DFT results

Within r2SCAN+rVV10, aminated monoclinic HfO₂(001) (3.8 bridging NH₂/nm², 3.8 bridging OH/nm²) after adsorption of 7.6 HF/nm² (1.05 nm² cell) (remark: a rebuilt layer, which a real surface needn't reach; from a provisional projection; the starting surface has a lower form) is found to have a mean ICOHP of the intact back bonds to Hf before the modification (surface O bonded to 1 H of the added atoms) of -6.40 eV and a mean ICOHP of the intact back bonds to Hf after the modification (surface O bonded to 1 H of the added atoms) of -4.26 eV.